DFT results

1. Ni6In2N (Fm-3m): PBEsol bulk modulus 182 GPa
2. platinum digermanide (Fm-3m): MACE-MPA-0 (machine-learned potential) bulk modulus 119 GPa
3. Sc8CdAg3 (C2/m): MACE-MPA-0 (machine-learned potential) bulk modulus 54 GPa
4. ordered Ti5Al0.5Ga0.5 (C2/m): PET-OMat-S (machine-learned potential) bulk modulus 105 GPa
5. ordered Al0.25Ga0.75SF (P3m1): PET-MAD-S 1.6+D3(BJ) (machine-learned potential) bulk modulus 38 GPa
6. Sr3GaO (Pm-3m): r2SCAN bulk modulus 44 GPa
7. ordered Hf1.25Zr0.75N2O (Imm2): MACE-MPA-0+D3(BJ) (machine-learned potential) bulk modulus 132 GPa
8. HfZn3Ga3 (R-3m): HSEsol bulk modulus 90 GPa
9. ZrTi2Nb2N5 (I4mm): PET-OMAD-S (machine-learned potential) bulk modulus 271 GPa
10. HfZr3N (Pm-3m): PBEsol bulk modulus 148 GPa
11. ordered Sr2Si0.5Ge0.5O4 (Cmmm): MACE-MPA-0 (machine-learned potential) bulk modulus 122 GPa
12. Ca4Ir4Ga2SiGe (I4mm): r2SCAN bulk modulus 76 GPa
13. ordered CsI0.5Br1.5 (Cm): HSE06 bulk modulus 7 GPa
14. Sc2HfZn6 (P6/mmm): PBEsol bulk modulus 99 GPa
15. SrLaZn2Si2 (P-3m1): WC bulk modulus 68 GPa
16. CaZnIn (P-62m): MACE-MPA-0 (machine-learned potential) bulk modulus 36 GPa
17. Cd2SnGePSb3 (P1): r2SCAN bulk modulus 49 GPa
18. Ni7GaP2 (I4/mmm): MACE-MPA-0 (machine-learned potential) bulk modulus 183 GPa
19. CdHg2Te3 (Cmc2_1): PBEsol bulk modulus 41 GPa
20. ordered Sr0.75Ca0.25S (P4/mmm): MACE-MPA-0 (machine-learned potential) bulk modulus 51 GPa
21. Fr3Cu3Sb2 (R-3m): N12 bulk modulus 15 GPa
22. MnNb2Ge (Ama2): r2SCAN (remark: doubtful: a missing or small moment may come from starting with too little spin, or none) bulk modulus 202 GPa
23. Ru2BiPb3 (C2/m): r2SCAN bulk modulus 45 GPa
24. Pt4NiAl4Co (Amm2): PBEsol bulk modulus 207 GPa
25. Fr3KBr4 (Cmmm): r2SCAN bulk modulus 12 GPa
26. Sn2GeSe4 (C2/m): PET-OMAD-S (machine-learned potential) bulk modulus 44 GPa
27. CaSnS2 (P4/mmm): PBEsol+D3(BJ) bulk modulus 67 GPa
28. K2TlCl3 (Immm): MACE-MPA-0 (machine-learned potential) bulk modulus 18 GPa
29. rutile hafnium oxide: SevenNet-l3i5 (machine-learned potential) bulk modulus 214 GPa; vs measured: HfO2 (PbCl2 type, Pnma): bulk modulus = 340 GPa
30. Y4Ni6TlInGe8 (I-42m): PET-OMat-S (machine-learned potential) bulk modulus 98 GPa
31. Co2Pt3 (Fmmm): PET-OMat-S (machine-learned potential) bulk modulus 181 GPa
32. In3GaAl2As5P (Cm): PET-OMAD-S (machine-learned potential) bulk modulus 61 GPa